Computed values

formula, space group, theory, remark, energy of mixing from Zn2PN3 and Zn2AsN3 in the Cmc21 structure [meV/atom]
monoclinic Zn₄AsPN₆, "Cm, No. 8", HSE06 hybrid DFT, doubtful: it includes the strain energy of another functional's geometry, 3.999